Calculated properties

r2SCAN run on tetragonal SrAu4Ga4 (P42/nmc, #137) finished: Fermi-level DOS including spin-orbit effects = 0.35 per eV per atom
r2SCAN run on orthorhombic La2AuO4 (Cmce, #64) finished: Fermi-level DOS including spin-orbit effects = 0.08 per eV per atom